At the r²SCAN level, the Au$_8$Ge(110) surface (space group I4/mmm, no. 139) (film 6.2 angstroms in thickness) shows a WF of 5.13 eV.
At the GGA-PBEsol level, the (11-20) surface of ScAu2AgGa2 (space group P-3m1) (6.7 Å film) shows a WF of 4.59 eV.
At the rev-vdW-DF2 level, the (100) surface of YNbSn (space group P4/nmm) (8.3 Å film) shows a WF of 3.88 eV.
According to HSE06, the (110) surface of TaCo4Al5 (space group P4/mmm) (8.0 Å film) has a WF of 4.53 eV.
At the HSE12s level, Sn substituting for Ga in a sheet of RhGaSe3 (1 in 4) shows a WF of 5.32 eV.
According to HSE06, the (101) surface of Hf3Ge2 (space group P4/mbm) (8.1 Å film) has a WF of 3.88 eV.
According to vdW-DF-cx, a (100) surface slab of Hf$_2$Si (approx. thickness 10 Å, Ti instead of the outermost Hf) has a WF of 2.75 eV.
According to r²SCAN+SOC, the MoV$_8$(101) surface (space group I4/mmm, no. 139) (film 11.3 angstroms in thickness) has a WF of 3.88 eV.
At the rev-vdW-DF2 level, the Rh$_3$La$_2$Ge(10-10) surface (space group P6$_3$/mmc, no. 194) (film 14.6 angstroms in thickness) shows a WF of 3.16 eV.
According to GGA-PBEsol, the (110) surface of IrNiCuAl (space group F-43m) (8.2 Å film) has a WF of 4.96 eV.
According to r²SCAN+SOC, a neutral Mo-on-S antisite (next to 2 Mo and 1 W) in a sheet of ZrWMoS6 (27-atom cell) (remark: doubtful) has a WF of 5.79 eV.
At the GGA-PBEsol level, the ZrGe$_3$(001) surface (space group Cmcm, no. 63) (film 5.7 angstroms in thickness) shows a WF of 4.37 eV.